Calculated properties

Formula, Space group, Theory, Mean electron effective mass [electron masses]
ClCs2I3Mg, "Immm, #71", PBEsol, 0.41